Within r²SCAN, Co2Ni2Rh in C2/m, No. 12 is found to have an EFG Vzz (Co) of -1.86 ×10²¹ V/m², a η of the EFG at Co of 0.40, an unsigned quadrupole coupling constant (QCC) of Co of 18.9 MHz, a highest NQR transition frequency for Co of 3.97 MHz, an EFG Vzz (Ni) of 0.82 ×10²¹ V/m² and a η of the EFG at Ni of 0.33. Ti4Co3Pd in R-3m was studied in r²SCAN, where its magnetic moment per atom equals 0.3 Bohr magnetons per atom. Y5NiPb3 in P63/mcm, No. 193 was studied in r²SCAN (remark: metallic, and in good metals electrons carry most of the heat), where its bulk modulus divided by modulus of rigidity equals 1.71, its longitudinal sound velocity equals 3.82 km/s, its speed of sound (transverse waves) equals 2.19 km/s, its average speed of sound equals 2.44 km/s, its Debye temperature TD equals 242 K and its minimal lattice thermal conductivity (k_min) equals 0.51 W m⁻¹ K⁻¹. Within r2SCAN+rVV10, C2H3F2NO in P21/c is found to have a pressure coefficient of the band gap dE_g/dP of -27.4 meV/GPa, a calculated hydrostatic deformation potential of the gap (dE_g/dlnV) of 0.48 eV, a calculated derivative of the smallest direct gap with respect to ln V of 0.10 eV and a bulk modulus B of 17.7 GPa.